[rev-vdW-DF2] a 2-atom Nb cluster on α-cristobalite SiO2(101) with 4.9 F per nm², lowest form found, unreacted with the surface (remark: the same calculation in r2SCAN+rVV10 missed its lab check; rests on an intact structure that is metastable against reacting with the surface; the program warned about an electronic state; a cluster changed between flat and heaped in this method; the flat form isn't level): binding energy per atom against free atoms (positive if bound) = 3.02 eV
[DFT (PBEsol)] a 5-atom Nb cluster on bare MgO(100), lowest form found, unreacted with the surface (remark: the same calculation in r2SCAN+rVV10 missed its lab check; the program warned about an electronic state): binding energy per atom against free atoms (positive if bound) = 5.11 eV
[rev-vdW-DF2] a 6-atom Pt cluster on hydroxylated monoclinic HfO2(-111), with 2.3 terminal OH and 2.3 bridging OH per nm², lowest form found, unreacted with the surface (remark: the same calculation in r2SCAN+rVV10 missed its lab check; rests on an intact structure that is metastable against reacting with the surface; the program warned about an electronic state): binding energy per atom against free atoms (positive if bound) = 4.23 eV